SnHf₃O₈ (space group P2), temperature: 300, mass of: Hf, mass: 91.2 | Boltzmann equation in r2SCAN, with Hf's mass set to 91.2 | share of the lattice thermal conductivity that is tunnelling between modes at 300 K by the Boltzmann equation in r2SCAN, with one element's mass changed: 3.04 % | share of the heat-carrying phonons' scattering that is by four-phonon collisions at 300 K by the Boltzmann equation in r2SCAN, with one element's mass changed: 2.7 % | free path beyond which half of the heat is carried at 300 K by the Boltzmann equation in r2SCAN, with one element's mass changed: 49.6 nm | lattice thermal conductivity along a at 300 K by the Boltzmann equation in r2SCAN, with one element's mass changed: 13.98 W/(m K) | lattice thermal conductivity along b at 300 K by the Boltzmann equation in r2SCAN, with one element's mass changed: 9.90 W/(m K) | lattice thermal conductivity along c at 300 K by the Boltzmann equation in r2SCAN, with one element's mass changed: 13.83 W/(m K)
spinel In₂ZnO₄, temperature: 300, mass of: Zn, mass: 107.7 | Boltzmann equation in r2SCAN, with Zn's mass set to 107.7 | share of the lattice thermal conductivity that is tunnelling between modes at 300 K by the Boltzmann equation in r2SCAN, with one element's mass changed: 3.12 % | share of the heat-carrying phonons' scattering that is by four-phonon collisions at 300 K by the Boltzmann equation in r2SCAN, with one element's mass changed: 5.3 % | free path beyond which half of the heat is carried at 300 K by the Boltzmann equation in r2SCAN, with one element's mass changed: 102.7 nm | lattice thermal conductivity along a at 300 K by the Boltzmann equation in r2SCAN, with one element's mass changed: 15.86 W/(m K) | lattice thermal conductivity along b at 300 K by the Boltzmann equation in r2SCAN, with one element's mass changed: 15.86 W/(m K) | lattice thermal conductivity along c at 300 K by the Boltzmann equation in r2SCAN, with one element's mass changed: 15.86 W/(m K)
DyKTe₂ (space group R-3m), temperature: 300, grain: 20, mass of: K, mass: 133.0 | Boltzmann equation in r2SCAN, with K's mass set to 133 | share of the lattice thermal conductivity that is tunnelling between modes at 300 K by the Boltzmann equation in r2SCAN, with one element's mass changed: 3.32 % | share of the heat-carrying phonons' scattering that is by four-phonon collisions at 300 K by the Boltzmann equation in r2SCAN, with one element's mass changed: 12.2 % | free path beyond which half of the heat is carried at 300 K by the Boltzmann equation in r2SCAN, with one element's mass changed: 14.3 nm | lattice thermal conductivity along a at 300 K by the Boltzmann equation in r2SCAN, with one element's mass changed: 2.29 W/(m K) | lattice thermal conductivity along b at 300 K by the Boltzmann equation in r2SCAN, with one element's mass changed: 2.29 W/(m K) | lattice thermal conductivity along c at 300 K by the Boltzmann equation in r2SCAN, with one element's mass changed: 1.43 W/(m K)
CdAlBiTe (space group R3m), temperature: 300, mass of: Bi, mass: 75.0 | Boltzmann equation in r2SCAN+rVV10, with Bi's mass set to 75 | share of the lattice thermal conductivity that is tunnelling between modes at 300 K by the Boltzmann equation in r2SCAN, with one element's mass changed: 1.00 % | share of the heat-carrying phonons' scattering that is by four-phonon collisions at 300 K by the Boltzmann equation in r2SCAN, with one element's mass changed: 23.0 % | free path beyond which half of the heat is carried at 300 K by the Boltzmann equation in r2SCAN, with one element's mass changed: 51.3 nm | lattice thermal conductivity along a at 300 K by the Boltzmann equation in r2SCAN, with one element's mass changed: 6.60 W/(m K) | lattice thermal conductivity along b at 300 K by the Boltzmann equation in r2SCAN, with one element's mass changed: 6.60 W/(m K) | lattice thermal conductivity along c at 300 K by the Boltzmann equation in r2SCAN, with one element's mass changed: 5.42 W/(m K)
Sb₂Te₂S (space group R-3m), temperature: 300, mass of: S, mass: 79.0 | Boltzmann equation in r2SCAN+rVV10, with S's mass set to 79 | share of the lattice thermal conductivity that is tunnelling between modes at 300 K by the Boltzmann equation in r2SCAN, with one element's mass changed: 15.00 % | share of the heat-carrying phonons' scattering that is by four-phonon collisions at 300 K by the Boltzmann equation in r2SCAN, with one element's mass changed: 12.0 % | free path beyond which half of the heat is carried at 300 K by the Boltzmann equation in r2SCAN, with one element's mass changed: 23.5 nm | lattice thermal conductivity along a at 300 K by the Boltzmann equation in r2SCAN, with one element's mass changed: 1.85 W/(m K) | lattice thermal conductivity along b at 300 K by the Boltzmann equation in r2SCAN, with one element's mass changed: 1.85 W/(m K) | lattice thermal conductivity along c at 300 K by the Boltzmann equation in r2SCAN, with one element's mass changed: 0.47 W/(m K)
chalcopyrite GaCuTe₂ (space group I-42d), temperature: 300, mass of: Te, mass: 79.0 | Boltzmann equation in r2SCAN, with Te's mass set to 79 | share of the lattice thermal conductivity that is tunnelling between modes at 300 K by the Boltzmann equation in r2SCAN, with one element's mass changed: 1.48 % | share of the heat-carrying phonons' scattering that is by four-phonon collisions at 300 K by the Boltzmann equation in r2SCAN, with one element's mass changed: 11.9 % | free path beyond which half of the heat is carried at 300 K by the Boltzmann equation in r2SCAN, with one element's mass changed: 273.7 nm | lattice thermal conductivity along a at 300 K by the Boltzmann equation in r2SCAN, with one element's mass changed: 10.12 W/(m K) | lattice thermal conductivity along b at 300 K by the Boltzmann equation in r2SCAN, with one element's mass changed: 10.12 W/(m K) | lattice thermal conductivity along c at 300 K by the Boltzmann equation in r2SCAN, with one element's mass changed: 10.37 W/(m K)
BeMgTe₂ (space group I-42d), temperature: 300, mass of: Mg, mass: 112.4 | Boltzmann equation in r2SCAN+rVV10, with Mg's mass set to 112.4 | share of the lattice thermal conductivity that is tunnelling between modes at 300 K by the Boltzmann equation in r2SCAN, with one element's mass changed: 1.33 % | share of the heat-carrying phonons' scattering that is by four-phonon collisions at 300 K by the Boltzmann equation in r2SCAN, with one element's mass changed: 8.6 % | free path beyond which half of the heat is carried at 300 K by the Boltzmann equation in r2SCAN, with one element's mass changed: 116.3 nm | lattice thermal conductivity along a at 300 K by the Boltzmann equation in r2SCAN, with one element's mass changed: 7.76 W/(m K) | lattice thermal conductivity along b at 300 K by the Boltzmann equation in r2SCAN, with one element's mass changed: 7.76 W/(m K) | lattice thermal conductivity along c at 300 K by the Boltzmann equation in r2SCAN, with one element's mass changed: 6.49 W/(m K)
TaMgLaSrO₆ (space group P2₁), temperature: 300, mass of: Sr, mass: 138.9 | Boltzmann equation in r2SCAN, with Sr's mass set to 138.9 | share of the lattice thermal conductivity that is tunnelling between modes at 300 K by the Boltzmann equation in r2SCAN, with one element's mass changed: 12.56 % | share of the heat-carrying phonons' scattering that is by four-phonon collisions at 300 K by the Boltzmann equation in r2SCAN, with one element's mass changed: 5.9 % | free path beyond which half of the heat is carried at 300 K by the Boltzmann equation in r2SCAN, with one element's mass changed: 69.8 nm | lattice thermal conductivity along a at 300 K by the Boltzmann equation in r2SCAN, with one element's mass changed: 3.78 W/(m K) | lattice thermal conductivity along b at 300 K by the Boltzmann equation in r2SCAN, with one element's mass changed: 3.52 W/(m K) | lattice thermal conductivity along c at 300 K by the Boltzmann equation in r2SCAN, with one element's mass changed: 3.54 W/(m K)
PrScO3 (space group Pnma), temperature: 300, mass of: Pr, mass: 87.6 | Boltzmann equation in r2SCAN, with Pr's mass set to 87.6 | share of the lattice thermal conductivity that is tunnelling between modes at 300 K by the Boltzmann equation in r2SCAN, with one element's mass changed: 8.23 % | share of the heat-carrying phonons' scattering that is by four-phonon collisions at 300 K by the Boltzmann equation in r2SCAN, with one element's mass changed: 8.1 % | free path beyond which half of the heat is carried at 300 K by the Boltzmann equation in r2SCAN, with one element's mass changed: 50.5 nm | lattice thermal conductivity along a at 300 K by the Boltzmann equation in r2SCAN, with one element's mass changed: 5.15 W/(m K) | lattice thermal conductivity along b at 300 K by the Boltzmann equation in r2SCAN, with one element's mass changed: 5.81 W/(m K) | lattice thermal conductivity along c at 300 K by the Boltzmann equation in r2SCAN, with one element's mass changed: 5.80 W/(m K)
HgCu₂SiTe₃S (space group Cm), temperature: 300, mass of: Hg, mass: 65.4 | Boltzmann equation in r2SCAN, with Hg's mass set to 65.4 | share of the lattice thermal conductivity that is tunnelling between modes at 300 K by the Boltzmann equation in r2SCAN, with one element's mass changed: 6.26 % | share of the heat-carrying phonons' scattering that is by four-phonon collisions at 300 K by the Boltzmann equation in r2SCAN, with one element's mass changed: 28.1 % | free path beyond which half of the heat is carried at 300 K by the Boltzmann equation in r2SCAN, with one element's mass changed: 56.1 nm | lattice thermal conductivity along a at 300 K by the Boltzmann equation in r2SCAN, with one element's mass changed: 1.48 W/(m K) | lattice thermal conductivity along b at 300 K by the Boltzmann equation in r2SCAN, with one element's mass changed: 1.80 W/(m K) | lattice thermal conductivity along c at 300 K by the Boltzmann equation in r2SCAN, with one element's mass changed: 1.40 W/(m K)
calcite-type ScBO₃, temperature: 300, grain: 20, mass of: Sc, mass: 118.7 | Boltzmann equation in r2SCAN, with Sc's mass set to 118.7 | share of the lattice thermal conductivity that is tunnelling between modes at 300 K by the Boltzmann equation in r2SCAN, with one element's mass changed: 1.73 % | share of the heat-carrying phonons' scattering that is by four-phonon collisions at 300 K by the Boltzmann equation in r2SCAN, with one element's mass changed: 4.1 % | free path beyond which half of the heat is carried at 300 K by the Boltzmann equation in r2SCAN, with one element's mass changed: 47.7 nm | lattice thermal conductivity along a at 300 K by the Boltzmann equation in r2SCAN, with one element's mass changed: 12.10 W/(m K) | lattice thermal conductivity along b at 300 K by the Boltzmann equation in r2SCAN, with one element's mass changed: 12.10 W/(m K) | lattice thermal conductivity along c at 300 K by the Boltzmann equation in r2SCAN, with one element's mass changed: 13.03 W/(m K)
Ca₅BaO₆ (space group C2/m), temperature: 300, mass of: Ba, mass: 87.6 | Boltzmann equation in r2SCAN, with Ba's mass set to 87.6 | share of the lattice thermal conductivity that is tunnelling between modes at 300 K by the Boltzmann equation in r2SCAN, with one element's mass changed: 15.69 % | share of the heat-carrying phonons' scattering that is by four-phonon collisions at 300 K by the Boltzmann equation in r2SCAN, with one element's mass changed: 10.0 % | free path beyond which half of the heat is carried at 300 K by the Boltzmann equation in r2SCAN, with one element's mass changed: 19.1 nm | lattice thermal conductivity along a at 300 K by the Boltzmann equation in r2SCAN, with one element's mass changed: 3.31 W/(m K) | lattice thermal conductivity along b at 300 K by the Boltzmann equation in r2SCAN, with one element's mass changed: 2.65 W/(m K) | lattice thermal conductivity along c at 300 K by the Boltzmann equation in r2SCAN, with one element's mass changed: 3.68 W/(m K)